DFT results

Compound  Symmetry  Case  Theory  Result
Co3GaAl2  P4/mmm  (110) surface, 4.0 Å film  PBEsol  mean distance to the nearest neighbour 2.458 Å; distance between the film's outermost nuclei 2.621 Å; shortest distance between two atoms 2.454 Å
BaCaO2  Pnma  (010) surface, 9.2 Å film  HSE06  mean distance to the nearest neighbour 2.338 Å; distance between the film's outermost nuclei 8.377 Å; shortest distance between two atoms 2.133 Å
Ti4Al5  I4/mmm  (110) surface, 6.1 Å film  r2SCAN  mean distance to the nearest neighbour 2.724 Å; distance between the film's outermost nuclei 4.133 Å; shortest distance between two atoms 2.706 Å
Na2TlPO4  I-42m  (100) surface, 11.2 Å film  HSE06  mean distance to the nearest neighbour 1.882 Å; distance between the film's outermost nuclei 9.875 Å; shortest distance between two atoms 1.528 Å
Ta2NbRu3  P4/mmm  (110) surface, 8.6 Å film  r2SCAN  mean distance to the nearest neighbour 2.625 Å; distance between the film's outermost nuclei 6.783 Å; shortest distance between two atoms 2.532 Å
Ta2NbGa2  P4/mbm  (100) surface, 3.4 Å film  r2SCAN  mean distance to the nearest neighbour 2.698 Å; distance between the film's outermost nuclei 2.502 Å; shortest distance between two atoms 2.686 Å
Co2NiCu  P3m1  (11-20) surface, 3.7 Å film  PBEsol  mean distance to the nearest neighbour 2.337 Å; distance between the film's outermost nuclei 2.432 Å; shortest distance between two atoms 2.247 Å
V7Ru  I4/mmm  (100) surface, 8.4 Å film  r2SCAN  mean distance to the nearest neighbour 2.479 Å; distance between the film's outermost nuclei 6.309 Å; shortest distance between two atoms 2.427 Å
TiAu  -  (100) film, about 14 Å thick, with Cu for the outermost Au  PBEsol  mean distance to the nearest neighbour 2.693 Å; height between the outermost atoms 11.20 Å; distance from a replaced site to the nearest atom of the rest of the film 2.585 Å
Ti2Pd3  Cmcm  (100) surface, 7.0 Å film  r2SCAN  mean distance to the nearest neighbour 2.621 Å; distance between the film's outermost nuclei 5.736 Å; shortest distance between two atoms 2.603 Å
HfTa5W6  Immm  (001) surface, 6.8 Å film  r2SCAN  mean distance to the nearest neighbour 2.769 Å; distance between the film's outermost nuclei 4.534 Å; shortest distance between two atoms 2.761 Å
L12 NbIr3  -  (311) surface, 3.5 Å film  r2SCAN  mean distance to the nearest neighbour 2.557 Å; distance between the film's outermost nuclei 2.120 Å; shortest distance between two atoms 2.504 Å